formula & symmetry & system & theory & result \\
\hline
Co$_2$Pt$_3$Ni$_4$ intermetallic & C2/m & (0 0 1)-oriented surface, film thickness 11.1 Å & DFT-r2SCAN & nearest-neighbor distance averaged over all atoms 2.501 angstrom; film thickness (nucleus to nucleus) 9.399 angstrom; separation of the closest pair of atoms 2.457 angstrom \\
Mg3Ir2PdIn3 & P-62m & (10-10) surface, 19.9 Å film & DFT-r2SCAN & nearest-neighbor distance averaged over all atoms 2.730 angstrom; film thickness (nucleus to nucleus) 18.35 angstrom; separation of the closest pair of atoms 2.641 angstrom \\
strontium platinum arsenide (SrPtAs) & P$\bar{6}$m2 & (11$\bar{2}$0)-oriented surface, film thickness 4.3 Å & DFT-r2SCAN & nearest-neighbor distance averaged over all atoms 2.609 angstrom; film thickness (nucleus to nucleus) 3.011 angstrom; separation of the closest pair of atoms 2.385 angstrom \\
PtNi$_3$Al$_4$ intermetallic & I4/mmm & (1 0 0)-oriented surface, film thickness 10.3 Å & DFT-r2SCAN & nearest-neighbor distance averaged over all atoms 2.463 angstrom; film thickness (nucleus to nucleus) 8.405 angstrom; separation of the closest pair of atoms 2.371 angstrom \\
PdAuIn2 & - & (110) film, about 12 Å thick, with Cu for the outermost In & DFT-PBEsol & nearest-neighbor distance averaged over all atoms 2.624 angstrom; geometric thickness (center to center of the outermost atoms) 9.243 angstrom; distance from a substituted site to the nearest host atom in the film 2.583 angstrom \\
HfIr$_5$Al$_4$ intermetallic & P4/mmm & (1 1 0)-oriented surface, film thickness 8.4 Å & DFT-r2SCAN & nearest-neighbor distance averaged over all atoms 2.582 angstrom; film thickness (nucleus to nucleus) 6.796 angstrom; separation of the closest pair of atoms 2.511 angstrom \\
LaFeCN & P4/nmm & (100) surface, 7.2 Å film & DFT-r2SCAN & nearest-neighbor distance averaged over all atoms 1.821 angstrom; film thickness (nucleus to nucleus) 5.630 angstrom; separation of the closest pair of atoms 1.351 angstrom \\
TaVSi & P4/nmm & (100) surface, 5.3 Å film & DFT-r2SCAN & nearest-neighbor distance averaged over all atoms 2.512 angstrom; film thickness (nucleus to nucleus) 3.719 angstrom; separation of the closest pair of atoms 2.436 angstrom \\
tungsten nickel boride (W$_2$NiB$_2$) & Immm & (0 1 0)-oriented surface, film thickness 9.1 Å & DFT-r2SCAN & nearest-neighbor distance averaged over all atoms 2.048 angstrom; film thickness (nucleus to nucleus) 8.243 angstrom; separation of the closest pair of atoms 1.742 angstrom \\
ordered In$_{0.5}$Ga$_{0.5}$O & R$\bar{3}$m & (11$\bar{2}$0)-oriented surface, film thickness 4.5 Å & DFT-r2SCAN & nearest-neighbor distance averaged over all atoms 1.956 angstrom; film thickness (nucleus to nucleus) 3.130 angstrom; separation of the closest pair of atoms 1.812 angstrom \\
K2UO4 & I4/mmm & (001) surface, 6.6 Å film & DFT-HSE06 & nearest-neighbor distance averaged over all atoms 2.260 angstrom; film thickness (nucleus to nucleus) 3.873 angstrom; separation of the closest pair of atoms 1.885 angstrom \\
palladium gold tin antimonide (PdAuSn$_6$Sb$_2$) & C2 & (1 0 0)-oriented surface, film thickness 11.6 Å & DFT-r2SCAN & nearest-neighbor distance averaged over all atoms 2.812 angstrom; film thickness (nucleus to nucleus) 9.147 angstrom; separation of the closest pair of atoms 2.720 angstrom \\